{"formula": "Li4Al3Ge3O12Br sodalite", "xc": "r2SCAN shifted to the HSE06 gap", "direct absorption onset at α = 10 μm⁻¹ [eV]": 6.96, "589 nm absorption coefficient due to k-conserving transitions [per μm]": 0.00, "ideal solar cell efficiency η (thickness L = 0.5 μm, direct absorption) [%]": 0.0}
{"formula": "Cs2NaRhCl6", "sg": "Fm-3m", "xc": "r2SCAN+rVV10 shifted to the HSE06 gap", "direct absorption onset at α = 10 μm⁻¹ [eV]": 4.56, "589 nm absorption coefficient due to k-conserving transitions [per μm]": 0.00, "ideal solar cell efficiency η (thickness L = 0.5 μm, direct absorption) [%]": 1.3}
{"formula": "Rb2LiSbCl6", "sg": "Fm-3m, No. 225", "xc": "r2SCAN+rVV10 shifted to the HSE06 gap", "direct absorption onset at α = 10 μm⁻¹ [eV]": 4.21, "589 nm absorption coefficient due to k-conserving transitions [per μm]": 0.00, "ideal solar cell efficiency η (thickness L = 0.5 μm, direct absorption) [%]": 0.0}
{"formula": "Cs3Ca(AsO4)2", "sg": "C2/m, No. 12", "xc": "r2SCAN shifted to the HSE06 gap", "direct absorption onset at α = 10 μm⁻¹ [eV]": 1.52, "ideal solar cell efficiency η (thickness L = 0.5 μm, direct absorption) [%]": 29.0}
{"formula": "rock-salt BaO", "sg": "Fm-3m, No. 225", "xc": "r2SCAN+rVV10 shifted to the HSE06 gap", "direct absorption onset at α = 10 μm⁻¹ [eV]": 5.11, "589 nm absorption coefficient due to k-conserving transitions [per μm]": 0.00, "ideal solar cell efficiency η (thickness L = 0.5 μm, direct absorption) [%]": 1.0}
{"formula": "Rb2LiYF6", "sg": "Fm-3m", "xc": "r2SCAN shifted to the HSE06 gap", "direct absorption onset at α = 10 μm⁻¹ [eV]": 10.29, "589 nm absorption coefficient due to k-conserving transitions [per μm]": 0.00, "ideal solar cell efficiency η (thickness L = 0.5 μm, direct absorption) [%]": 0.0}
{"formula": "Ba2NiTeO6", "sg": "Fm-3m", "xc": "r2SCAN+U shifted to the HSE06 gap", "direct absorption onset at α = 10 μm⁻¹ [eV]": 4.52, "589 nm absorption coefficient due to k-conserving transitions [per μm]": 0.00, "ideal solar cell efficiency η (thickness L = 0.5 μm, direct absorption) [%]": 0.2}
{"formula": "NaCl-type KI", "xc": "r2SCAN shifted to the HSE06 gap with spin–orbit coupling", "direct absorption onset at α = 10 μm⁻¹ [eV]": 5.76, "589 nm absorption coefficient due to k-conserving transitions [per μm]": 0.00, "ideal solar cell efficiency η (thickness L = 0.5 μm, direct absorption) [%]": 0.0}
{"formula": "RbCaF3", "sg": "Pm-3m, No. 221", "xc": "r2SCAN shifted to the HSE06 gap", "direct absorption onset at α = 10 μm⁻¹ [eV]": 9.71, "589 nm absorption coefficient due to k-conserving transitions [per μm]": 0.00, "ideal solar cell efficiency η (thickness L = 0.5 μm, direct absorption) [%]": 0.0}
{"formula": "Fr2PdH6", "sg": "Fm-3m", "xc": "r2SCAN shifted to the HSE06 gap", "direct absorption onset at α = 10 μm⁻¹ [eV]": 4.84, "589 nm absorption coefficient due to k-conserving transitions [per μm]": 0.00, "ideal solar cell efficiency η (thickness L = 0.5 μm, direct absorption) [%]": 0.0}
{"formula": "BaLu2O4", "sg": "Fd-3m, No. 227", "xc": "r2SCAN shifted to the HSE06 gap", "direct absorption onset at α = 10 μm⁻¹ [eV]": 6.06, "589 nm absorption coefficient due to k-conserving transitions [per μm]": 0.00, "ideal solar cell efficiency η (thickness L = 0.5 μm, direct absorption) [%]": 0.0}
{"formula": "elpasolite Cs2KEuCl6", "xc": "r2SCAN+rVV10 shifted to the HSE06 gap", "direct absorption onset at α = 10 μm⁻¹ [eV]": 4.49, "589 nm absorption coefficient due to k-conserving transitions [per μm]": 0.00, "ideal solar cell efficiency η (thickness L = 0.5 μm, direct absorption) [%]": 5.8}
{"formula": "Ba2PdZrO6", "sg": "Fm-3m, No. 225", "xc": "r2SCAN shifted to the HSE06 gap", "direct absorption onset at α = 10 μm⁻¹ [eV]": 3.44, "589 nm absorption coefficient due to k-conserving transitions [per μm]": 0.00, "ideal solar cell efficiency η (thickness L = 0.5 μm, direct absorption) [%]": 5.2}
{"formula": "RaF2", "sg": "Fm-3m, No. 225", "xc": "r2SCAN shifted to the HSE06 gap with spin–orbit coupling", "direct absorption onset at α = 10 μm⁻¹ [eV]": 8.65, "589 nm absorption coefficient due to k-conserving transitions [per μm]": 0.00, "ideal solar cell efficiency η (thickness L = 0.5 μm, direct absorption) [%]": 0.0}
{"formula": "Ba2LuPaO6", "sg": "Fm-3m", "xc": "r2SCAN shifted to the HSE06 gap", "direct absorption onset at α = 10 μm⁻¹ [eV]": 6.68, "589 nm absorption coefficient due to k-conserving transitions [per μm]": 0.00, "ideal solar cell efficiency η (thickness L = 0.5 μm, direct absorption) [%]": 0.0}
{"formula": "Rb2NaWF6", "sg": "Fm-3m, No. 225", "xc": "r2SCAN+U shifted to the HSE06 gap", "direct absorption onset at α = 10 μm⁻¹ [eV]": 8.20, "589 nm absorption coefficient due to k-conserving transitions [per μm]": 0.00, "ideal solar cell efficiency η (thickness L = 0.5 μm, direct absorption) [%]": 0.0}
{"formula": "Cr3B7O13F", "sg": "F-43c, No. 219", "xc": "r2SCAN+U shifted to the HSE06 gap", "direct absorption onset at α = 10 μm⁻¹ [eV]": 6.31, "589 nm absorption coefficient due to k-conserving transitions [per μm]": 0.00, "ideal solar cell efficiency η (thickness L = 0.5 μm, direct absorption) [%]": 0.0}
{"formula": "Rb2Tl2Se3", "sg": "C2/m, No. 12", "xc": "r2SCAN+rVV10 shifted to the HSE06 gap", "direct absorption onset at α = 10 μm⁻¹ [eV]": 1.20, "ideal solar cell efficiency η (thickness L = 0.5 μm, direct absorption) [%]": 17.3}
{"formula": "Fr2NaPuCl6", "sg": "Fm-3m", "xc": "r2SCAN+rVV10 shifted to the HSE06 gap", "direct absorption onset at α = 10 μm⁻¹ [eV]": 6.16, "589 nm absorption coefficient due to k-conserving transitions [per μm]": 0.00, "ideal solar cell efficiency η (thickness L = 0.5 μm, direct absorption) [%]": 0.0}
{"formula": "Rb2CeUO6", "sg": "Fm-3m, No. 225", "xc": "r2SCAN shifted to the HSE06 gap with spin–orbit coupling", "direct absorption onset at α = 10 μm⁻¹ [eV]": 3.89, "589 nm absorption coefficient due to k-conserving transitions [per μm]": 0.00, "ideal solar cell efficiency η (thickness L = 0.5 μm, direct absorption) [%]": 1.1}
{"formula": "Sr6ZnTc2O12", "sg": "C2/m, No. 12", "xc": "r2SCAN shifted to the HSE06 gap", "direct absorption onset at α = 10 μm⁻¹ [eV]": 1.70, "ideal solar cell efficiency η (thickness L = 0.5 μm, direct absorption) [%]": 25.2}
{"formula": "double perovskite Ba2MgTeO6", "xc": "r2SCAN shifted to the HSE06 gap", "direct absorption onset at α = 10 μm⁻¹ [eV]": 5.76, "589 nm absorption coefficient due to k-conserving transitions [per μm]": 0.00, "ideal solar cell efficiency η (thickness L = 0.5 μm, direct absorption) [%]": 0.0}
{"formula": "Rb4Mg3VF12", "sg": "Im-3m, No. 229", "xc": "r2SCAN+U shifted to the HSE06 gap", "direct absorption onset at α = 10 μm⁻¹ [eV]": 9.68, "589 nm absorption coefficient due to k-conserving transitions [per μm]": 0.00, "ideal solar cell efficiency η (thickness L = 0.5 μm, direct absorption) [%]": 0.0}
{"formula": "Na3Ir2O6", "sg": "R-3", "xc": "r2SCAN shifted to the HSE06 gap", "direct absorption onset at α = 10 μm⁻¹ [eV]": 1.08, "ideal solar cell efficiency η (thickness L = 0.5 μm, direct absorption) [%]": 26.2}
{"formula": "Na3SbO3", "sg": "I-43m", "xc": "r2SCAN shifted to the HSE06 gap", "direct absorption onset at α = 10 μm⁻¹ [eV]": 4.12, "589 nm absorption coefficient due to k-conserving transitions [per μm]": 0.00, "ideal solar cell efficiency η (thickness L = 0.5 μm, direct absorption) [%]": 0.0}
{"formula": "C28H22Br4O4", "sg": "P-1, No. 2", "xc": "r2SCAN+rVV10 shifted to the HSE06 gap", "direct absorption onset at α = 10 μm⁻¹ [eV]": 1.36, "ideal solar cell efficiency η (thickness L = 0.5 μm, direct absorption) [%]": 29.1}
{"formula": "Fr2TlGdF6", "sg": "Fm-3m, No. 225", "xc": "r2SCAN shifted to the HSE06 gap", "direct absorption onset at α = 10 μm⁻¹ [eV]": 6.36, "589 nm absorption coefficient due to k-conserving transitions [per μm]": 0.00, "ideal solar cell efficiency η (thickness L = 0.5 μm, direct absorption) [%]": 0.0}
{"formula": "K2LiAsF6", "sg": "Fm-3m, No. 225", "xc": "r2SCAN shifted to the HSE06 gap", "direct absorption onset at α = 10 μm⁻¹ [eV]": 6.31, "589 nm absorption coefficient due to k-conserving transitions [per μm]": 0.00, "ideal solar cell efficiency η (thickness L = 0.5 μm, direct absorption) [%]": 0.0}
{"formula": "spinel ZnGa2O4", "sg": "Fd-3m, No. 227", "xc": "r2SCAN shifted to the HSE06 gap", "direct absorption onset at α = 10 μm⁻¹ [eV]": 5.25, "589 nm absorption coefficient due to k-conserving transitions [per μm]": 0.00, "ideal solar cell efficiency η (thickness L = 0.5 μm, direct absorption) [%]": 0.0}
{"formula": "Rb4CaMn3F12", "sg": "Im-3m", "xc": "r2SCAN+U shifted to the HSE06 gap", "direct absorption onset at α = 10 μm⁻¹ [eV]": 7.71, "589 nm absorption coefficient due to k-conserving transitions [per μm]": 0.00, "ideal solar cell efficiency η (thickness L = 0.5 μm, direct absorption) [%]": 0.0}
{"formula": "Tl3TaSe4", "sg": "I-43m, No. 217", "xc": "r2SCAN+rVV10 shifted to the HSE06 gap", "direct absorption onset at α = 10 μm⁻¹ [eV]": 3.10, "589 nm absorption coefficient due to k-conserving transitions [per μm]": 0.00, "ideal solar cell efficiency η (thickness L = 0.5 μm, direct absorption) [%]": 5.5}
{"formula": "C3H3MnNaO6", "sg": "P2_13, No. 198", "xc": "r2SCAN+U+rVV10 shifted to the HSE06 gap", "direct absorption onset at α = 10 μm⁻¹ [eV]": 6.66, "589 nm absorption coefficient due to k-conserving transitions [per μm]": 0.00, "ideal solar cell efficiency η (thickness L = 0.5 μm, direct absorption) [%]": 0.0}